Calculated properties

Cu2 In1 (space group No. 63), at 2 GPa; WC; volume: 14.6 Å³ per atom
Ag5 Sc1 Sr1 (space group No. 119); r2SCAN; computed band gap: 0.00 eV
F3 Si1 (space group No. 225); HSE06; computed band gap: 5.62 eV
C1 Si9 (space group No. 160); r2SCAN (remark: without LO-TO splitting); top optical phonon: 737 cm⁻¹
Co2 In1 Mn1 (space group No. 225); PBEsol; elastic constant C12: 157.8 GPa; elastic constant C44: 112.0 GPa; largest spin moment on one atom: 2.886 μB; Poisson's ratio (Hill average): 0.327; longitudinal speed of sound in a polycrystal: 5.425 km/s; transverse speed of sound in a polycrystal: 2.749 km/s
Cu1 Hf3 Ru2 (space group No. 123); HSE06; energy of formation: -0.68 eV per atom
Zn3Si (space group Pmm2), on the lattice of Cu3Si; mBEEF; density of states within about 0.2 eV of the Fermi level: 0.302 states/eV per atom; mean Fermi velocity: 11.27 10⁵ m/s
Ir2 Mg6 Rh1 (space group No. 164); PET-OMAD-S (machine-learned potential); energy of formation: -0.28 eV per atom